First-principles data

According to r2SCAN, a free-standing 1.09 nm thick (112) film of NbP (space group I41md) (10 atomic layers, unlike faces with the top one Nb-terminated, with 3.4 N atoms/nm² adsorbed in an ordered layer on the top face) (remark: magnetic here, unlike the bulk, perhaps spuriously; functionals differ widely on its moments) has a largest atomic moment, m$_{max}$ of 0.33 Bohr magnetons, a lowest signed atom-resolved magnetic moment (positive along the largest moment) of -0.04 Bohr magnetons and a sum of local magnetic moments per 21-atom cell of 0.39 Bohr magnetons.

At the r2SCAN level, a free-standing 1.18 nm diameter [2-1-10] nanowire of TaSi2 (space group P6222) (36 atoms per repeat, as Ta12Si24) (remark: partly reconstructed from the ideal cut; magnetic here, unlike the bulk, perhaps spuriously) shows a largest atomic moment, m$_{max}$ of 0.18 Bohr magnetons, a lowest signed atom-resolved magnetic moment (positive along the largest moment) of -0.04 Bohr magnetons and a sum of local magnetic moments per 36-atom cell of 0.22 Bohr magnetons.

According to PBEsol, (0001) cleavage through a layer of substitutional Ca on Co sites in cobalt (space group P6$_3$/mmc, hexagonal) (4.78 Ca per nm² or 1 per 4 primitive cells of the plane, neutral cell, cut between atomic planes 1.98 Å apart) has a maximum atomic moment m$_{max}$ at a rigid cleavage opening of 2.2 Å of 1.82 Bohr magnetons and a largest local moment μ$_{max}$ in the unrelaxed, widely separated halves of 1.81 Bohr magnetons.

At the RPBE on rescaled r2SCAN geometries level, an isolated 1.13 nm thick (110) slab of zirconium nitride (space group Fm$\bar{3}$m, cubic) (7 atomic layers) shows a largest atomic moment, m$_{max}$ of 0.19 Bohr magnetons, a lowest signed atom-resolved magnetic moment (positive along the largest moment) of -0.01 Bohr magnetons and a sum of local magnetic moments per 14-atom cell of 0.38 Bohr magnetons.

At the r2SCAN level, cleavage through a sheet of interstitial H in the (01-12) plane of Al2O3 (space group R-3c) (corundum-type structure, 4.1 H per nm² or 1 per primitive cell of the plane, neutral cell, cut between atomic planes 1.35 Å apart, with O outermost on both sides) shows a maximum atomic moment m$_{max}$ at a rigid cleavage opening of 0.25 Å of 0.36 Bohr magnetons, a maximum atomic moment m$_{max}$ at a rigid cleavage opening of 0.39 Å of 0.35 Bohr magnetons, a maximum atomic moment m$_{max}$ at a rigid cleavage opening of 0.45 Å of 0.35 Bohr magnetons, a maximum atomic moment m$_{max}$ at a rigid cleavage opening of 0.65 Å of 0.33 Bohr magnetons, a maximum atomic moment m$_{max}$ at a rigid cleavage opening of 0.9 Å of 0.32 Bohr magnetons and a maximum atomic moment m$_{max}$ at a rigid cleavage opening of 1.4 Å of 0.30 Bohr magnetons.

According to PBEsol, an isolated 0.73 nm thick (110) slab of nickel (space group Fm$\bar{3}$m, cubic) (6 atomic layers) has a largest atomic moment, m$_{max}$ of 0.75 Bohr magnetons, a lowest signed atom-resolved magnetic moment (positive along the largest moment) of 0.62 Bohr magnetons and a sum of local magnetic moments per 6-atom cell of 4.00 Bohr magnetons.

At the r2SCAN level, an isolated 2.98 nm thick (001) slab of titanium disilicide (space group Fddd, orthorhombic) (with a the shortest axis and c the longest, 14 atomic layers, with 5.1 N atoms/nm² adsorbed in an ordered layer on the top face) (remark: magnetic here, unlike the bulk, perhaps spuriously; functionals differ widely on its moments) shows a largest atomic moment, m$_{max}$ of 0.43 Bohr magnetons, a lowest signed atom-resolved magnetic moment (positive along the largest moment) of 0.00 Bohr magnetons and a sum of local magnetic moments per 43-atom cell of 0.58 Bohr magnetons.

According to RPBE on rescaled r2SCAN geometries, a free-standing 0.56 nm diameter [100] nanowire of TiAl (space group P4/mmm) (indices of the four-atom cell, 6 atoms per repeat, as Al3Ti3) (remark: functionals differ widely on its moments) has a largest atomic moment, m$_{max}$ of 0.87 Bohr magnetons, a lowest signed atom-resolved magnetic moment (positive along the largest moment) of -0.04 Bohr magnetons and a sum of local magnetic moments per 6-atom cell of 1.94 Bohr magnetons.